First-principles data

When a manganese-for-cadmium substitution (Mn_Cd) in Cu2CdGeTe4 (I-42m) (1 in 5) is calculated with PET-OMat-S (machine-learned potential), the substitutional energy is 0.66 eV.
When a (100) film of Fe2Pd8Ag (about 13 Å thick (on the ordered crystal's own axes), with Ru for the outermost Fe) is calculated with r²SCAN, the WF is 4.46 eV.
We ran r²SCAN+D3(BJ) on In substituting for Ti in HfZr2TiS8 (P3m1) (1 in 4) and found that its unit-cell parameter a is 3.630 Å, its c lattice constant is 22.95 Å, its ⟨d⟩ from the doped site to its 6 NNs is 2.599 Å and its change in average atomic volume is 0.293 %.
When ordered CoAl0.5Ga0.5 (Fm-3m) is calculated with HSE, the theoretical E_g is 0.00 eV.
When calcium magnesium fluoride (CaMgF4) (I4_1md) is calculated with PET-OMat-S+D3(BJ) (machine-learned potential), the B_0 is 78 GPa.
We ran PET-MAD-S 1.6 (machine-learned potential) on ordered In0.75Ga0.25As0.5Sb0.5 (C2/m) (remark: without LO-TO splitting) and found that its highest Γ-point phonon frequency is 171 cm-1.
When In6AlAs2Sb5 (Cm) is calculated with r²SCAN, the unit-cell parameter a is 7.813 Å, the lattice parameter b is 4.511 Å and the c lattice constant is 25.88 Å.
We ran HLE17 on Na2TlPO4 (100) (I-42m) (14.1 Å film) and found that its electron affinity is 3.64 eV.
We ran HISS on a (10-10)-oriented surface of Hf-Zr-Co compound HfZr2Co3 (P-3m1) (3.8 Å film) (remark: doubtful) and found that its WF is 3.21 eV.
We ran PBEsol+DMFT on silver chromium aluminum sulfide (AgCr4AlS8) (F-43m) (remark: not the ground state) and found that its maximum long-time d-shell magnetic moment in the paramagnetic phase is 3.123 μ_B and its highest instantaneous on-site magnetic moment of the d electrons is 3.327 μ_B.
We ran HSE on a tin-for-tantalum substitution (Sn_Ta) in ditantalum pentoxide (Pmmn) (12.5% Sn) (remark: doubtful: the moment doesn't fit the electron count, so bands are partly filled on this k-mesh) and found that its theoretical width of the largest electronic gap close to E_F is 3.111 eV, its theoretical E_gap (HOMO-LUMO) is 0.000 eV, its total magnetic moment per cell is 0.777 μ_B and its largest atomic spin magnetic moment is 0.133 μ_B. As measured, undoped Ta2O5 (phase not stated) has a band gap of 3.9 eV.
When Co3CuAl (P2/m) is calculated with PET-OMat-S (machine-learned potential), the VRH shear modulus G is 69.21 GPa, the VRH-averaged elastic modulus E is 180.8 GPa, the highest Γ-point phonon frequency of the simulation cell is 488.9 cm-1, the enthalpy of mixing ΔH_mix from the R-3m end members Cu4Al and Co4Al is 56.27 meV per atom, the VRH Poisson's ratio is 0.306 and the speed of sound (longitudinal, polycrystalline) is 5.695 km s⁻¹.
We ran r²SCAN on the Sc-Ti-Pd compound ScTiPd6 (P4/mmm) (remark: doubtful) and found that its average DOS within approximately ±0.4 eV of the Fermi level is 0.524 states/eV per atom.
We ran GAM on ordered InTe0.5Se0.5 (11-20) (R-3m) (4.2 Å film) and found that its WF is 4.73 eV.
When the (11-20) surface of Hf2Ni3CuAl2 (P3m1) (4.1 Å film) is calculated with HSE12s (remark: doubtful: it includes the strain energy of another functional's geometry), the surface energy per unit area is 2.07 J m-2.
When SnIr2O6 (C2/m) is calculated with r²SCAN+D3(BJ), the avg. distance from Ir to its 6 NNs is 2.020 Å.
We ran r²SCAN+rVV10 on a 2D form of TlNbOBr4 (C2) (2 layers) and found that its hole conductivity effective mass (directional harmonic mean) is 0.542 m₀.
We ran HSE12s on ordered In0.5Al0.5As0.25Sb0.75 (010) (P1) (4.4 Å film) and found that its theoretical E_g is 1.92 eV.
When a (110)-oriented surface of vanadium tungsten silicide (VW2Si6) (I4/mmm) (6.7 Å film) is calculated with r²SCAN, the surface energy per unit area is 2.36 J m-2.
We ran r²SCAN on ordered In0.75Ga0.125Al0.125N (Cm) and found that its unit-cell parameter a is 12.68 Å, its lattice parameter b is 3.428 Å and its c lattice constant is 11.94 Å.
We ran r²SCAN+D3(BJ) on a calcium-for-tantalum substitution (Ca_Ta) (site 1 of 2) in 4Hb-tantalum disulphide (1 in 12) and found that its average DOS within approximately ±0.4 eV of the Fermi level is 0.450 states/eV per atom.
When ordered Hf0.2Ti0.8C (I4/mmm) is calculated with PET-MAD-S 1.6 (machine-learned potential), the average volume per atom is 10.7 Å^3/atom.
We ran GGA-PBEsol on Pb2SnSTe2 (11-20) (P3m1) (4.4 Å film) and found that its electron affinity is 3.52 eV.
When a neutral carbon monovacancy (v_C) (next to 6 V) in niobium vanadium carbide (NbVC) (P3m1) (36-atom cell, from the pure elements) is calculated with optB88-vdW (remark: doubtful: it includes the strain energy of another functional's geometry), the formation energy E_f is 2.92 eV.
When barium cobalt boride (BaCo2B2) (I4/mmm) is calculated with r²SCAN, the average DOS within approximately ±0.2 eV of the Fermi level is 0.351 states/eV per atom.
When the Sr-Y-Ga compound SrYGa (P4/nmm) is calculated with HLE17, the average DOS within approximately ±0.4 eV of the Fermi level is 0.629 states/eV per atom.
When a (010)-oriented surface of calcium zinc germanide (Ca3Zn2Ge4) (C2/m) (4.2 Å film) is calculated with HISS, the theoretical E_g is 0.00 eV.
We ran EAM (force field) on the Ta-Pt compound TaPt2 (Pnma) (remark: doubtful: it relaxed to a cell whose proportions differ from the given one's by over 8%) and found that its lowest optical phonon frequency at Γ (imaginary shown as negative) is 31.57 cm-1.
We ran r²SCAN on a silver-for-cobalt substitution (Ag_Co) in cubic Laves phase TiCo2 (1 in 16) and found that its average DOS within approximately ±0.4 eV of the Fermi level is 1.332 states/eV per atom.
When a platinum-for-copper substitution (Pt_Cu) in 3R-LaCuO2 (1 in 8) is calculated with r²SCAN, the total magnetic moment per cell is 1 μ_B and the largest atomic spin magnetic moment is 0.624 μ_B.
When Sc2SbSe (Pmmn) is calculated with r²SCAN, the average DOS within approximately ±0.2 eV of the Fermi level is 0.436 states/eV per atom.
We ran MACE-MPA-0 (machine-learned potential) on P substituting for N (site 4 of 4) in ZrTi2N3 (P-3m1) (1 in 24) and found that its substitutional energy is 2.78 eV.